Calculated properties

rev-vdW-DF2 run on IrO(EtCp) adsorbed on Ir(211) finished: net Bader charge on the adsorbate = -0.34 e, work function change on adsorption (one adsorbate per 1.09 nm²) = -1.07 eV, highest harmonic wavenumber of the adsorbate = 3112 cm-1
r2SCAN+rVV10 run on TaCl5 adsorbed on single-layer MoS2 without a substrate, 0.72 intact molecules per nm² finished: net Bader charge on the adsorbate = -0.02 e, vacuum level shift on adsorption = -0.16 eV
rev-vdW-DF2 run on CH3CHC(O)CHC adsorbed on Ru(0001) finished: net Bader charge on the adsorbate = -1.03 e, work function change on adsorption (one adsorbate per 1.02 nm²) = -0.46 eV, highest harmonic wavenumber of the adsorbate = 3047 cm-1
rev-vdW-DF2 run on SiClCH3 adsorbed on Ni-terminated δ-Ni2Si(100) (axes b < a < c) (remark: some starts fell apart, so it may be short-lived) finished: net Bader charge on the adsorbate = 0.18 e, work function change on adsorption (one adsorbate per 1.05 nm²) = -0.15 eV, highest harmonic wavenumber of the adsorbate = 3030 cm-1
rev-vdW-DF2 run on adsorbed CH3CH2C on the Si-terminated (011) facet of PtSi (axes chosen so that b < a < c) (remark: the surface itself rearranges) finished: net Bader charge on the adsorbate = -1.28 e, work function change on adsorption (one adsorbate per 1.58 nm²) = -0.31 eV, highest harmonic wavenumber of the adsorbate = 3011 cm-1
rev-vdW-DF2 run on Al(CH3)2Cl2 adsorbate on the Al/Rh-terminated RhAl(110) facet finished: net Bader charge on the adsorbate = -0.60 e, work function change on adsorption (one adsorbate per 1.01 nm²) = 0.16 eV, highest harmonic wavenumber of the adsorbate = 3013 cm-1
rev-vdW-DF2 run on Ti(CH3CH(CH3)OH)(CH3CH(CH3)O)2(NH2) adsorbed on N/Ti-terminated TiN(100) finished: net Bader charge on the adsorbate = -0.20 e, work function change on adsorption (one adsorbate per 1.34 nm²) = -0.90 eV, highest harmonic wavenumber of the adsorbate = 3455 cm-1
r2SCAN+rVV10 run on AlMe3 adsorbed on bare Ni(111), coverage 1.20 per nm², intact (remark: at best metastable, as a reacted form is lower in r2SCAN+rVV10) finished: net Bader charge on the adsorbate = 0.45 e, work function change on adsorption = -0.74 eV, magnitude of the adsorbate's Hirshfeld spin moment = 0.00 μB
r2SCAN+rVV10 run on Hf(NEtMe)4 adsorbed on bare AlN(10-10), 0.59 intact molecules per nm² (remark: partly dissociated, with a bond stretched by over 18%; at best metastable, as a reacted form is lower in r2SCAN+rVV10) finished: net Bader charge on the adsorbate = -0.46 e, vacuum level shift on adsorption = -0.94 eV
rev-vdW-DF2 run on TiCpCl adsorbed on Si-terminated C49-TiSi2(021) (axes a < c < b) (remark: the surface itself rearranges) finished: net Bader charge on the adsorbate = 0.24 e, work function change on adsorption (one adsorbate per 1.36 nm²) = -0.48 eV, highest harmonic wavenumber of the adsorbate = 3151 cm-1
r2SCAN+rVV10 run on N2H4 on amorphous Al2O3 bearing 7.2 nm⁻² F, 0.90 intact molecules per nm² (remark: one small patch, and a learned potential made the glass; the surface is metastable, as it has a lower form) finished: net Bader charge on the adsorbate = 0.05 e, vacuum level shift on adsorption = -1.10 eV
rev-vdW-DF2 run on Al(C2H5)Br adsorbate on the Al/Sc-terminated Al3Sc(111) facet finished: net Bader charge on the adsorbate = -0.35 e, work function change on adsorption (one adsorbate per 1.16 nm²) = 0.00 eV, highest harmonic wavenumber of the adsorbate = 2991 cm-1
rev-vdW-DF2 run on CH3CH2CH2C adsorbed on the (010) surface of ScSi with mixed Sc/Si termination (lattice parameters c < a < b) (remark: the program warned about an electronic state) finished: net Bader charge on the adsorbate = -1.77 e, work function change on adsorption (one adsorbate per 1.16 nm²) = -0.08 eV, highest harmonic wavenumber of the adsorbate = 2999 cm-1
rev-vdW-DF2 run on CH3C(CH2)N on Al-terminated Al3Ta(110) finished: net Bader charge on the adsorbate = -1.56 e, work function change on adsorption (one adsorbate per 1.4 nm²) = -0.11 eV, highest harmonic wavenumber of the adsorbate = 3132 cm-1
r2SCAN+rVV10 run on tricarbonyl(1,3-cyclohexadiene)ruthenium adsorbed on bare W(110), 0.88 intact molecules per nm² (remark: at best metastable, as a reacted form is lower in r2SCAN+rVV10) finished: net Bader charge on the adsorbate = -3.24 e, work function change on adsorption = -0.88 eV
r2SCAN+rVV10 run on CF3 adsorbed on fluorinated monoclinic HfO2(-111), with 18.3 F per nm², coverage 0.76 per nm², intact (remark: the surface is metastable, as it has a lower form) finished: net Bader charge on the adsorbate = 0.00 e, vacuum level shift on adsorption = -0.19 eV, magnitude of the adsorbate's Hirshfeld spin moment = 0.99 μB
rev-vdW-DF2 run on Ni(Me-amd) adsorbed on Si-terminated NiSi2(111), Me-amd: N,N'-dimethylacetamidinate finished: net Bader charge on the adsorbate = -0.77 e, work function change on adsorption (one adsorbate per 1.15 nm²) = -1.19 eV, highest harmonic wavenumber of the adsorbate = 3084 cm-1
rev-vdW-DF2 run on CH3CHOH adsorbed on Mo(110) precovered with 5.3 Br per nm², 1.12 nm² cell (remark: the layer rearranges into a higher form than its reference, and a lower one may exist) finished: net Bader charge on the adsorbate = -0.49 e, work function change on adsorption = -0.33 eV, highest harmonic wavenumber of the adsorbate = 3494 cm-1
rev-vdW-DF2 run on Mo(HF)(NH)F adsorbed on Mo/N-terminated β-Mo2N(001) (remark: some starts fell apart, so it may be short-lived) finished: net Bader charge on the adsorbate = -0.63 e, work function change on adsorption (one adsorbate per 1.08 nm²) = -0.32 eV, highest harmonic wavenumber of the adsorbate = 3536 cm-1
r2SCAN+rVV10 run on SiMe3Cl adsorbed on a free sheet of graphene, coverage 0.77 per nm², intact finished: net Bader charge on the adsorbate = 0.00 e, work function change on adsorption = -0.22 eV
r2SCAN+rVV10 run on SF6 adsorbed on α-cristobalite SiO2(101) with 4.9 Si-CH3 per nm², coverage 0.61 per nm², intact finished: net Bader charge on the adsorbate = -0.02 e, vacuum level shift on adsorption = 0.01 eV
rev-vdW-DF2 run on cyclo[CCCH2CCHCHCHCH] adsorbed on Al/Ir-terminated IrAl(110) finished: net Bader charge on the adsorbate = -1.04 e, work function change on adsorption (one adsorbate per 1.02 nm²) = -0.94 eV, highest harmonic wavenumber of the adsorbate = 3055 cm-1
rev-vdW-DF2 run on H adatom on the Rh(111) surface with an initial CH3C areal density of 4.0 nm⁻², simulation cell of 1.01 nm² in the surface plane finished: net Bader charge on the adsorbate = -0.17 e, work function change on adsorption = 0.02 eV, highest harmonic wavenumber of the adsorbate = 1120 cm-1
r2SCAN+rVV10 run on AlMe2Cl adsorbed on hydroxylated monoclinic ZrO2(-111), with 4.5 bridging OH per nm², 0.75 intact molecules per nm² (remark: partly dissociated, with a bond stretched by over 18%; a bond of the surface opens) finished: net Bader charge on the adsorbate = 0.13 e, vacuum level shift on adsorption = 0.46 eV